First-principles data

We ran hybrid DFT (HSE06) on a Ge dopant on an As site in Cu6As4S9 [P1] (site 1a at 0.26 0.75 1.0) and found that its (0/-) CTL above the VBM is 0.04 eV and its (0/-) CTL below the CBM is 1.07 eV. When a Br dopant on a Te site in BaTe3 [P-421m] (site 4e at 0.2 0.7 0.5) is calculated with hybrid DFT (HSE06), the (+/0) CTL above the VBM is 0.92 eV, the (+/0) CTL below the CBM is 0.57 eV, the (0/-) CTL above the VBM is 0.97 eV and the (0/-) CTL below the CBM is 0.52 eV. When a (1 0 0) slab of BaSr2AlO4F [I4/mcm] (Sr termination above 2 O, from the bulk band edges) is calculated with hybrid DFT (HSE06), the IP is 4.86 eV. We ran DFT (r2SCAN) on a (1 0 0) slab of ErNiSn [Pnma] (Er termination above NiSn) and found that its E_vac − EF is 2.73 eV. When a (1 0 1) slab of Sr2ZrO4 [Pbam] (O termination above O and Sr, from the bulk band edges) is calculated with DFT (r2SCAN), the conduction band minimum below the vacuum level is 0.55 eV. When a N dopant on a Te site in CuZn2AlTe4 [I-42m] (in the growth that favours it most) is calculated with r²SCAN+rVV10 with HSE06 band edges, the formation energy at the VBM for charge state 0 is 3.91 eV and the formation energy at the VBM for charge state -1 is 3.96 eV. When CaInI4 [C2/m] is calculated with r²SCAN+rVV10, the volume is 39.0 Å^3/atom. We ran r²SCAN+U on the (011) surface of Sc3WO7 [C2221] (ending in 2.5 O (out of 3 O) over 2 O and, on the other side, ending in 0.5 O (out of 3 O) over 3 O and 2 O) and found that its surface energy averaged over both terminations is 0.78 J/m2, its height of occupied surface states above the valence-band maximum (VBM) is 0.37 eV and its average of the principal surface stresses (mean of both faces, tension positive) is 3.3 N/m. We ran r²SCAN with HSE06 band edges on O vacancy in AlSiO3 [P-31m] and found that its spectral width of the emission at T = 300 K (e⁻ capture, initial q = +1) is 0.82 eV. We ran hybrid DFT (HSE06) on W on Hf's site next to Y on Zr's site in HfZrO4 [Pc] (an ordered alloy) (remark: some electrons of W_Hf–Y_Zr(-4) may be the host's own) and found that its total spin moment for q = -4 is 1 μB. When a native As interstitial in As2SO6 [P21212] (in the growth that favours it most) is calculated with r²SCAN+rVV10 with HSE06 band edges (remark: further charges may be stable), the energy of defect formation with the Fermi level at the gap centre is 3.18 eV. When a substitutionally disordered alloy of CdxPb1−xTe (x = 0.636) [F-43m] is calculated with r²SCAN+rVV10 (remark: The cell didn't keep the structure that is given, since the atoms of one kind of site moved 0.83 Å together, its atoms lie 0.57 Å (rms) from their sites and it was strained by 42%, so its values are those of a distorted form; The semilocal gap was 0.15 eV narrower at other k-points than at the end members' valleys, so the gap is too wide by about that), the ΔEf is -0.43 eV/atom. We ran DFT (r2SCAN) on a (1 1 1) slab of tetragonal WO3 [P4/nmm] (a half layer of O termination above W, from the bulk band edges) and found that its IP is 8.28 eV. When C on N's site in LiSi2N3 [Cmc21] (site 8b at 0.2 0.36 0.13) is calculated with r²SCAN with HSE06 band edges, the number of unpaired electrons in the +1 charge state is 0.00, the number of unpaired electrons in the 0 charge state is 1 and the number of unpaired electrons in the -1 charge state is 0.00. When a Li dopant on a Be site in Zn4BeS5 [I-4m2] is calculated with r²SCAN with HSE06 band edges (remark: further charges may be stable), the (0/-) CTL above the VBM is 0.23 eV and the (0/-) CTL below the CBM is 3.52 eV. When a substitutionally disordered alloy of Ba(RuxCr1−x)2As2 (x = 0.75) [I4/mmm] is calculated with DFT (r2SCAN), the enthalpy of mixing is 32.5 meV/atom, the ΔH_mix/[x(1 − x)] is 0.433 eV per shared site, the density ρ is 7.08 g/cm3 and the relative excess volume V^E/V_Vegard is 0.1 %. We ran DFT (r2SCAN) on a neutral Sn monovacancy in TbSnGe [Cmcm] (Sn-rich) and found that its formation energy E_f is 1.00 eV. When a vanadium dopant on a Cu site in CaCuSb [P63/mmc] is calculated with r²SCAN with HSE06 band edges, the number of unpaired electrons in the 0 charge state is 4 and the number of unpaired electrons in the -1 charge state is 5. We ran DFT (r2SCAN) on zircon-type GdVO4 and found that its ΔEf is -3.25 eV/atom. When interstitial O in BaTiO3 [Amm2] is calculated with r²SCAN with HSE06 band edges (remark: By its imaginary polar vibration the perfect crystal would distort at 0 K, and these numbers are for the undistorted form), the number of unpaired electrons in the +2 charge state is 0.00, the number of unpaired electrons in the +1 charge state is 1, the number of unpaired electrons in the 0 charge state is 0.00 and the number of unpaired electrons in the -2 charge state is 0.00. We ran DFT (r2SCAN) on a (10-10) slab of Ca2PdGe3 [P6/mmm] (PdGe termination above 2 Ge) and found that its E_vac − EF is 4.87 eV. When an Al-on-Ca antisite in Ca3Al2Si3O12 [Ia-3d] is calculated with r²SCAN with HSE06 band edges, the zero-phonon line for hole capture in charge state 0 is 6.08 eV, the dFC (hole capture, initial charge state 0) is 1.62 eV, the mean phonon energy ħω for hole capture at q = 0 is 64 meV, the lower bound on the Huang–Rhys factor S for hole capture in charge state 0 is 25.3, the classical hole capture barrier from the configuration coordinate diagram (initial charge 0) is 3.07 eV and the Eem (radiative h⁺ capture, initial charge 0) is 4.46 eV. When a (0 1 1) slab of BaSbF5 [Pbcm] (F termination above F, F, F and SbF) is calculated with DFT (r2SCAN), the energy of the lowest unoccupied surface state below the CBM is 1.02 eV and the isotropic surface stress f (tensile positive) is 0.6 N/m. We ran DFT (r2SCAN) on a (1 1 0) slab of La2Rh3Sn5 [Ibam] (a half layer of Rh termination above Sn) and found that its isotropic surface stress f (tensile positive) is 0.4 N/m.